Computed values

[LAK + Landauer transport] Ag substituting for Ni at the Σ3 (111)[1-10] symmetric tilt grain boundary in CsCl-type NiAl, 7.04 solute atoms per nm² (remark: the same calculation in r2SCAN missed its lab check on pure metals' clean boundaries; may not be converged): additional specific resistance due to the solute = 0.607 fΩ m², specific resistance (resistance × area) = 1.32 fΩ m², R̄ = 58.8 %, areal Landauer conductance = 0.4440 ×10¹⁵ S/m²
[r²SCAN ΔSCF on r²SCAN+rVV10 geometries] HfO2(-111) (monoclinic, clean surface), O atom (in C9H21O3Ti; bonded to C and Ti) of the adsorbed product of the step Ti(OiPr)4 → Ti(OiPr)3* + OiPr*, adsorbate coverage of 0.76 per nm² (remark: its lab check passed, but had no case like this; the product may have lower forms): O 1s core ionization energy (relative to the vacuum level of the surface with no adsorbate, calibrated using one experimental peak) = 536.70 eV, O 1s relative binding energy (substrate line set to zero) = 1.21 eV, O 1s CLS in the initial-state approximation, relative to the substrate peak = 0.87 eV, final-state relaxation term in BE(O 1s) − BE(substrate O 1s) = 0.34 eV
[r²SCAN+rVV10] bare Al(111) slab, Ru atom (in C5H5Ru; bonded to 5 C, and to 4 Al of the surface) of the adsorbed product of the step RuCp2 → Ru(C5H5)* + C5H5*, adsorbate coverage of 0.91 per nm² (remark: the product may have lower forms): smallest bond length d(Ru–C) = 2.24 Å, length of the longest ruthenium–carbon bond = 2.27 Å, shortest Ru–Al_surf bond distance = 2.36 Å, maximum Ru–Al bond distance to the substrate = 2.66 Å, z − z(top heavy atom of the adsorbate-free surface) = 1.5 Å
[DD-PBE0 on HSE06 geometries] MgO [Fm-3m], N on O's site next to Na on Mg's site, charge -1, spin 1/2, about C4v symmetry, nucleus: Mg with 5 O at 2.09 to 2.14 Å and 1 N at 2.12 Å, 2.12 Å from the atom with the most spin, mean of 4 alike (remark: the isotropic part lacks core polarization): ²⁵Mg Fermi contact term a_iso = 3.58 MHz, b(²⁵Mg) = (A∥ − a)/2 = -0.20 MHz
[RPBE-D3(0) on r²SCAN+rVV10 geometries] single H2S molecule on free-standing monolayer hexagonal BN with a ten-atom hole made of two fused rings, each of the 8 atoms at its rim capped by one H, relaxed defect has inequivalent sides, one taken as the top (remark: r2SCAN+rVV10 missed its lab check on the few such cases measured): E_ads in the upper-side physisorption well (negative = bound) = -0.300 eV
[r2SCAN] Ca,Mo-codoped polar orthorhombic HfO2 (Pca2₁) with 3.12% Ca and 3.12% Mo on the cation sites, cell relaxed to zero stress, single Hf30CaMoO64 SQS, all units switched together via the tetragonal structure (remark: not checked against measurements): energy barrier to polarisation reversal, ΔEb = 56.7 meV per formula unit, energy difference between the reversed and initial states at fixed dopant positions = -4.2 meV per formula unit, spontaneous polarization Ps (half the switched charge along c) = 50.8 μC cm⁻²
[r2SCAN] rhombohedral lanthanum aluminate, Rh-on-La substitution (RhLa) (remark: the spin is unsure): on-site magnetic moment of Rh in the -1 charge state, integrated over the PAW sphere = 0.82 μB, on-site magnetic moment of Rh in the -2 charge state, integrated over the PAW sphere = 1.76 μB, on-site magnetic moment of Rh in the -3 charge state, integrated over the PAW sphere = 1.01 μB
[ωB97M-V/SMD//B3LYP-D4] H3PO4-assisted hydrolysis of the Ge–Si bond in the SiGe cluster model GeH(SiH3)(OH)-SiH3 in aqueous solution, 3 extra explicit H2O, [etchant] = 1 M, direct route, no adduct (remark: this method missed its lab check; ωB97M-V's barriers for Ge and SiGe are far above those from measured etch rates): Δ‡G at 25 °C (greatest increase from the reactants or any preceding local minimum) = 168.8 kJ mol⁻¹, lg(k/s⁻¹) per bond from Eyring theory at 25 °C and c(etchant) = 1 mol/L = -16.8, base-10 logarithm of the second-order rate constant per bond in L/(mol·s) from the Eyring equation at 25 °C and infinite dilution = -16.8
[r²SCAN+rVV10] (101) surface of α-cristobalite SiO2 with 4.9 Q³ silanols per nm², reaction O-Ta(NMe2)4* + H2S → O-Ta(NMe2)3(SH)* + HNMe2 (co-reactant's ligand exchange; following O-H* + Ta(NMe2)5 → O-Ta(NMe2)4* + HNMe2; the grafted Ta is bonded to one O of the surface), A_cell = 1.63 nm²: saddle-point distance R(H···N) of the bond formed in the reaction = 1.52 Å, saddle-point distance R(Ta···S) of the bond formed in the reaction = 4.28 Å, TS bond length of the scissile S-H bond = 1.50 Å, TS bond length of the scissile Ta-N bond = 2.11 Å, transition-state ν_imag (lower bound) = 262 cm⁻¹
[r²SCAN+rVV10] Al3O3N (amorphous), reaction Al-O + HCl → Al-Cl + H-O of one molecule with one Al-O bond, product state, one 1.7 Å Al–O bond chosen for a low-energy product, attacked Al bonded to 4 O, leaving O bonded to 2 Al at 166° to the reacting bond (remark: a learned potential made the glass; other bonds change too; the molecule falls apart with no barrier; the attacked bond doesn't fully break): r(Al_attacked–O_leaving) = 1.89 Å, r(Al_attacked–Cl_molecule) = 2.65 Å, distance between the Cl of the molecule and the transferred H = 3.65 Å, r(leaving O···transferred H) = 0.98 Å
[DD-RSH-CAM] ordered Hf0.5Zr0.5O2 [#2], Cr interstitial (Cr(i)), chemically ordered alloy (remark: a lower state may be missing; less sure for a partly filled d or f shell; this method missed its lab check): (4+/3+) charge transition level above the VBM = 0.76 eV, (4+/3+) charge transition level below the CBM = 5.77 eV, (3+/2+) charge transition level above the VBM = 2.74 eV, (3+/2+) charge transition level below the CBM = 3.79 eV, (2+/1+) charge transition level above the VBM = 4.80 eV, (2+/1+) charge transition level below the CBM = 1.72 eV
[RPBE on rescaled rev-vdW-DF2 geometries] interstitial B in the Cu(100) subsurface, 1.7 B atoms/nm², lowest-energy site 2.15–4.3 Å below the surface (remark: the same calculation in rev-vdW-DF2 missed its lab check on pure metals): energy change on absorbing one boron atom from BH3 gas, leaving 3/2 H2 in the gas phase (negative if energy is released) = 0.64 eV, energy with respect to surface-adsorbed B = 0.50 eV
[r²SCAN+rVV10] Ge(100)-(2×1) surface made up of H–Ge–Ge–SH dimers with all SH groups on one side of the row, band of the S-H stretch of weakly hydrogen-bonded SH bonded to Ge (one mode per cell) at the reacting site after the step S-H* + MoO2Cl2 → S-MoO2Cl* + HCl, 1.3 nm² per periodic cell (remark: the product may have lower forms): harmonic frequency = 2603 cm⁻¹, ω_harm (D in place of H) = 1869 cm⁻¹
[B3LYP-D4/C-PCM] the first intermediate in the aqueous cleavage of the Si-Si bond of Si(SiH3)(OH)2-SiH3 (a cluster model of silicon) by HF2⁻, 6 further explicit waters, etchant at 1 mol/L, associative path; at this point: adduct: Si-Si bond distance (bond to the leaving group) = 2.424 Å, new Si–F bond length = 1.840 Å, angle θ between the newly formed bond and the bond to the leaving group (LG) = 177 °
[r²SCAN+rVV10] monoclinic P21/c HfO2 with 3.12% anion-site N doping and 1.56% of O sites vacant for charge compensation, epitaxially matched to polar-phase (111) at -2% in-plane biaxial strain, oriented to minimize its own energy, Hf32O61N2 cell (remark: not checked against measurements; the monoclinic phase is strongly distorted): relative energy with respect to the ferroelectric Pca2_1 film = 11.0 meV per formula unit
[r²SCAN ΔSCF on HSE06 geometries] o-Hf0.5Zr0.5O2(100) on a-Al2O3, Zr atom (bonded to 6 O at 2.12 to 2.29 Å; 2.1 Å from the defect's centre; 1.4 Å into the orthorhombic Hf0.5Zr0.5O2 from the interface) at an O vacancy (charge -1; spin moment 1 μB; at the interface) in a stack (remark: atoms' shifts narrowly missed their lab check; one small model of the interface; the alloy is an ordered stand-in; the mean of any spin-split line): Zr 3d core-level shift from the average line within undefected orthorhombic-phase Hf0.5Zr0.5O2 = -2.12 eV